At the B1WC level, NaS in C2/m shows a calculated smallest direct gap of 2.545 eV.